Calculated properties

According to r²SCAN, Zr3O (zirconium oxide) (space group R-3c, No. 167) has a phonon-limited resistivity at 300 K along the best direction in r2SCAN, with any correction for spin-orbit coupling of 35.84 μΩ cm.

At the strained cells' stresses (r2SCAN) level, α-HgS (space group P3121) (temperature: 600, bands: hse06, carriers: electrons, doping: 19) shows a longitudinal modulus, as AMSET was given it of 32 GPa.

According to GGA-PBEsol, ordered PdSb0.25As0.75 (space group P-6m2, No. 187) has a density of 8.97 g/cm³, an energy above competing phases of 78 meV/atom and a states at Fermi level of 0.47 per eV per atom.

At the GGA-PBEsol level, MoPt2 (space group Immm) shows a resistivity at 300 K of a square wire 8 nm wide of 13.4 μΩ cm.

According to r²SCAN, TiNiGe (titanium nickel germanide) (space group Pnma, No. 62) has a shear modulus of 92 GPa and a Young's modulus of 234 GPa.

At the r2SCAN+U level, Cr4Ti5GeO18 (space group P1, No. 1) shows a shear modulus of 103 GPa and a Young's modulus of 265 GPa.

At the HSE level, Cd2B2O5 (cadmium pyroborate) (space group P-1, No. 2) shows a computed least direct gap of 4.34 eV, a density of 5.10 g/cm³ and an energy above competing phases of -3 meV/atom.

At the Boltzmann equation in PET-MAD, on a structure that the potential relaxed and DFT didn't level, ZnBe2Te3 (zinc beryllium telluride) (space group P3m1, No. 156) (temperature: 300) shows a share of the lattice thermal conductivity that is tunnelling between modes at 300 K by the Boltzmann equation in a learned potential of 0.30 %, a share of the heat-carrying phonons' scattering that is by four-phonon collisions at 300 K by the Boltzmann equation in a learned potential of 10.4 %, a free path beyond which half of the heat is carried at 300 K by the Boltzmann equation in a learned potential of 202.5 nm, a lattice thermal conductivity along a at 300 K by the Boltzmann equation in a learned potential of 26.91 W/(m K), a lattice thermal conductivity along b at 300 K by the Boltzmann equation in a learned potential of 26.91 W/(m K) and a lattice thermal conductivity along c at 300 K by the Boltzmann equation in a learned potential of 19.72 W/(m K).

At the r²SCAN level, the (001) face of Ir-Zn compound IrZn2 (space group I4/mmm, No. 139) shows a work function of 3.72 eV.

At the r2SCAN+rVV10 level, the (141) face of Cs3InBiAs (cesium indium bismuth arsenide) (space group Ima2, No. 46) (remark: perhaps lowered by a distortion) shows a surface energy of 0.26 J/m².

At the r²SCAN level, Ac2BeO4 (actinium beryllium oxide) (space group Pnma, No. 62) shows a computed least direct gap of 4.19 eV.

At the r²SCAN level, the Ca-Y-Os-Ir compound Ca2Y2OsIr7 (space group R3m, No. 160) shows a formation energy of -0.64 eV per atom.